{"formula": "ZrNbC2", "sg": "#123", "case": "Pb on the Zr site, sublattice concentration 1/8", "xc": "PET-OMat-S (machine-learned potential)", "substitution energy [eV]": 8.1}
{"formula": "MoCrSi2", "sg": "#4", "case": "(0 0 1) facet, 9.4 Å thin film", "xc": "PBEsol", "spin polarisation of the electronic states near the Fermi level [%]": 22.70}
{"formula": "antifluorite magnesium silicide", "case": "(1 1 0) facet, 11.2 Å thin film", "xc": "RPBE", "ionization potential (IP) [eV]": 3.9}
{"formula": "L11 PtCu", "case": "(11-20) facet, 9.6 Å thin film", "xc": "LDA", "workfunction [eV]": 5.1}
{"formula": "TiCo2Mn", "sg": "#225", "xc": "revPBE", "average Fermi velocity [10⁵ m/s]": 3.137, "maximum spin magnetic moment on a single atom [Bohr magnetons]": 3.031}
{"formula": "NbHfV2O8", "sg": "C222", "xc": "PBEsol", "atomic volume [Å3/atom]": 12}
{"formula": "InBNSb", "sg": "#160", "case": "(11-20) facet, 9.0 Å thin film", "xc": "PBEsol", "DOS within ~0.2 eV of EF [states/eV per atom]": 0.287}
{"formula": "silver(II,III) oxide", "sg": "#14", "case": "(0 1 0) facet, 9.2 Å thin film", "xc": "PBEsol", "DOS within ~0.2 eV of EF [states/eV per atom]": 0.599}
{"formula": "B4 magnesium sulfide", "case": "(10-10) facet, 13.9 Å thin film", "xc": "LAK", "electron affinity (EA) [eV]": 2.6}
{"formula": "W3ZrGeSi4", "sg": "Cm", "xc": "rev-vdW-DF2", "DOS within ~0.4 eV of EF [states/eV per atom]": 0.244, "energy relative to the composition-weighted average of W3Ge2Si4 and W3Zr2Si4 in their C2/m forms [meV atom⁻¹]": 10.04}
{"formula": "rhombohedral antimony triiodide", "sg": "#148", "case": "nanosheet, layer count 1", "xc": "r2SCAN", "electron affinity (EA) [eV]": 3.9}
{"formula": "InGaO3", "sg": "#8", "xc": "r2SCAN", "remark": "doubtful: it includes the strain energy of another functional's geometry", "heat of formation [eV/atom]": -1.9}